Zn5S2Se2Te in I-4m2, +3% uniaxial strain along [001], other dimensions held by PBEsol -> lowest q = 0 optical phonon frequency ν_opt (minus sign if imaginary) 46.82 cm-1